* Sc8C2N3 (space group C2/m): r2SCAN net magnetic moment μ 0.00 Bohr magnetons per atom